Calculated properties

| crystal | space group | case | method | result |
|---|---|---|---|---|
| Si$_2$Te | Cmcm | - | HSE12s | electronic DOS in a window of about ±0.2 eV centered on the Fermi energy 0.037 states/eV per atom |
| Mo2Co | I4/mcm | - | hybrid DFT (HSE06) | C33 462.9 GPa; C44 141.8 GPa; Hill-averaged Poisson ratio 0.314; longitudinal wave speed c$_L$ in a polycrystal 6.700 km/s; speed of sound (shear waves, polycrystal) 3.487 km/s; Debye temperature (elastic) 486.6 K |
| Co$_7$Mn | Fm-3m | at 9 gigapascals | MEAM (force field) | average volume per atom 11 Å³/atom |
| CrNi$_3$Pt$_4$ | I4/mmm | uniaxial [001] strain of -3.6%, laterally clamped | DFT (r2SCAN) | net magnetization 0.8 μB/atom |